| crystal | space group | case | theory | remark | result |
|---|---|---|---|---|---|
| gas-phase abstraction Ir(acac)(CO)2 + OH → Ir(CH3C(O)CHC(CH2)O)(CO)2 + H2O | - | acac: acetylacetonate | PBE0-D3(BJ)//ωB97X-D3(BJ) | the same calculation in ωB97M-V missed its lab check on transition metals' reaction enthalpies | enthalpy change of the reaction at 298 K -99.4 kJ/mol |
| gas-phase reaction SiCl3(CH2CH2CH3) + Si(CH3)(OSiH3)3 → SiCl2(CH3)(CH2CH2CH3) + SiCl(OSiH3)3 | - | second reactant: a molecular model of a methyl; surface modeled: a low-k organosilicate | PW6B95-D3(BJ)//ωB97X-D3(BJ) | not checked against measurements | activation enthalpy at 298 K relative to the separated reactants on the singlet surface 250.8 kJ/mol |
| melt-quenched amorphous InGaZnO4 (quench rate 270 K/ps) | - | O atom (bonded to 2 In, 1 Ga and 1 Zn; to 2 In and 1 Zn without the defect; 3.88 Å from the defect) at an O vacancy (charge 0; the missing O was bonded to 2 In and 1 Zn; nearest metals Zn at 1.7 Å, In at 1.9 Å, In at 2.4 Å, Zn at 2.9 Å and Zn at 3.1 Å) | HSE06 on r2SCAN geometries | such values missed their lab check; a learned potential made the glass | ¹⁷O quadrupolar coupling constant C_Q -2.17 MHz |
| cubic calcium fluoride(1 1 0) | Fm-3m, cubic | fluorite-type structure, 15.4 Å slab, with a stepped cut in a cell of 3.84 × 10.87 Å, for the F atom 1.96 Å below the outermost atom | r2SCAN meta-GGA | - | q_Bader -0.84 e; d_min(F-Ca) 2.22 angstrom |